{"compound": "ring-C5 adsorbed on Ru(0001)", "system": "ring-C5: a ring of bare carbon atoms", "method": "rev-vdW-DF2", "net Bader charge of the adsorbate [e]": -1.49, "work function shift on adsorption at 1 adsorbate per 1.02 nm² [eV]": 0.16, "largest harmonic frequency of the adsorbed species [cm^-1]": 951}